one Au atom on a free-standing trigonal-prismatic (1H) TaS2 monolayer missing one S atom from its upper face by rev-vdW-DF2 (remark: the same calculation in r2SCAN+rVV10 missed its lab check) -> binding strength at the deepest site, measured from the isolated atom (positive if bound) 3.64 eV, energy at the top of the pass-through barrier, relative to the atom far from the sheet 0.51 eV, E_f at the lowest-energy site (μ_Au = bulk Au) -0.27 eV, transition-state energy for passing through the sheet, relative to bulk Au 3.88 eV, ΔE at the most stable site, relative to an adatom on the defect-free sheet -1.87 eV, energy at the top of the pass-through path measured from the adatom state on the pristine monolayer 2.28 eV
clean Cu(111), Br atom (bonded to 3 Cu of the surface) of reacted SiBr4 (split into Br3Si (on Cu) and Br (on Cu)), coverage 1.14 per nm² by RPBE ΔSCF on r2SCAN+rVV10 geometries (remark: not checked against measurements; other products may be lower) -> Br 3d5/2 binding energy shift relative to Br bonded to Si in gas-phase SiBr4 (work function of the adsorbate-free surface added) -3.01 eV
slab of Si(111) whose top-layer atoms are each capped with one H, etch step (*Si)GeHCl2 + HF(g) + H2O(g) → *SiH + GeHCl2F(g) + H2O(g) (HF breaking the last Ge-Si back bond, with H2O as the proton's relay), 1.15 nm² cell by RPBE//r2SCAN+rVV10 (remark: not checked against measurements) -> total adsorption energy of the two co-adsorbed reactants (negative for exothermic adsorption) -0.34 eV, net energy change from isolated reactants to isolated products -0.37 eV, relative energy of the adsorbed product state (separated reactants = 0) -0.20 eV, E(both gaseous products desorbed) − E(both adsorbed) -0.17 eV
one Br atom on free-standing graphene with a single C vacancy by r2SCAN+rVV10 (remark: barely checked against measurements) -> energy released on binding the free atom at its most stable site 2.37 eV, energy relative to ½ Br2 (at its deepest site) -1.21 eV
MoOI2* → MoOI* + I* on Mo(111) by rev-vdW-DF2 -> Mo–I distance in the transition state, breaking bond 4.25 Å, ν‡ (magnitude of the imaginary frequency, fixed slab) 32 cm⁻¹, Bader charge on the adsorbate in the transition state (net) -1.33 e, ZPE(TS) − ZPE(reactant state) -0.01 eV
C (space group No. 227), in hydrostatic tension by r²SCAN (remark: on a k-mesh that may miss the band edges) -> theoretical band gap at 22% mean linear strain 2.51 eV
Al5Y3O12 garnet, carbon substituting for yttrium (CY) by r2SCAN with HSE06 band edges (remark: the host's gap may be too narrow; this method missed its lab check) -> charge-state transition level (0/+1) referenced to the VBM 3.35 eV, charge-state transition level (0/+1) under the CBM 2.90 eV, charge-state transition level (-1/0) referenced to the VBM 4.11 eV, charge-state transition level (-1/0) under the CBM 2.14 eV, charge-state transition level (-2/-1) referenced to the VBM 4.87 eV, charge-state transition level (-2/-1) under the CBM 1.38 eV
gas-phase silylation Ir(acac)(cod) + Si2H6 → Ir(SiH3)(cod) + SiH3OC(CH3)(CHC(CH3)(O)), acac: acetylacetonate, cod: 1,5-cyclooctadiene by PW6B95-D3(BJ)//ωB97X-D3(BJ) (remark: not checked against measurements) -> heat of reaction ΔH at 298 K 114.1 kJ mol⁻¹